compound; space group; method; result
Ag2Al; P21/m; r2SCAN meta-GGA; "mean Bader charge (Ag) -0.45 e; mean Bader charge (Al) 0.91 e"
Ti3Ni5; Ibam; r2SCAN meta-GGA; "mean Bader charge (Ti) 1.36 e; mean Bader charge (Ni) -0.82 e"